DFT results

| Formula | Symmetry | System | experiment | Method | Remark | Result |
|---|---|---|---|---|---|---|
| Rb2ThF6 | P-62m | in the unit cell of K2ThF6 | - | SevenNet-0 (machine-learned potential) | - | elastic stiffness constant C44 18.65 GPa; isotropic Poisson ratio (VRH) 0.352; polycrystalline longitudinal sound velocity 3.955 km s⁻¹; S-wave velocity of the polycrystalline material 1.891 km s⁻¹; Debye temperature derived from elastic moduli 248.6 K |
| VW3 | Cmmm | +2.4% (010) biaxial strain, out-of-plane dimension fixed | - | AM05 | - | theoretical bandgap energy 0.00 eV |
| Ba2TiPbO6 | P4/mmm | - | - | MACE-MPA-0 (machine-learned potential) | without LO-TO splitting | highest-frequency Γ mode without LO–TO splitting 645 cm-1 |
| Cu3CoNi2P3 | Amm2 | - | - | DFT (PBEsol) | doubtful: it includes the strain energy of another functional's geometry | formation energy -0.31 eV/atom |
| LaZnPO | P4/nmm | biaxial ε∥ = -1%, (100) plane | - | DFT (r2SCAN) | - | electron effective mass 0.26 m_e |
| GaAlSb2 | R3m | -2.25% uniaxial strain along [0001] | - | SevenNet-l3i5 (machine-learned potential) | - | volume 29.6 Å³/atom |
| TiTa3Co8 | P-4m2 | - | - | DFT (r2SCAN) | - | magnetization M 0.91 μB per atom |
| C | - | sheet, -1% biaxial strain in its plane | - | DFT (r2SCAN) | - | avg. NN distance rNN 1.405 Å; thickness between the outermost atoms 0.000 Å; shortest C–neighbor distance in the first coordination shell 1.405 Å; maximum distance from C to its first-shell neighbors 1.405 Å |
| GeSi2O6 | C2 | -1.2% uniaxial strain along [001] | - | rigid-ion Morse (force field) | - | E_strain 0.488 meV per atom; uniaxial stress (+ tensile, − compressive) -0.942 GPa |
| V4TiCN4 | P3m1 | - | - | DFT (PBE) | - | DOS within ~0.2 eV of EF 0.453 states/eV per atom; DOS spin polarization near EF 6.52 %; largest on-site spin moment 0.353 μ_B |
| Ag2ClBr | Amm2 | - | - | DFT (PBEsol) | - | formation energy -0.37 eV/atom |
| gamma-InSe | R3m | -1% axial strain in the [0001] direction | unstrained InSe (rhombohedral, R3m): a = 4 Å (X-ray diffraction), density = 5.53 g/cm³ | PBE+D3(BJ) | - | lattice constant a 4.045 Å; c lattice constant 24.67 Å; theoretical density 5.524 g/cm^3; avg. NN distance rNN 2.662 Å; shortest Se–neighbor distance in the first coordination shell 2.661 Å; maximum distance from Se to its first-shell neighbors 2.662 Å |